DFT results

Formula, Space group, Functional, Hill shear modulus [GPa], Polycrystalline Young's modulus (Hill) [GPa], Elastic stiffness coefficient c11 [GPa], Elastic stiffness coefficient c12 [GPa], Elastic stiffness coefficient c13 [GPa], Elastic stiffness coefficient c33 [GPa]
Ta3VMo2, P4/mmm, MACE-MPA-0 (machine-learned potential), 64.85, 178.2, 403.2, 148.4, 155.2, 395.5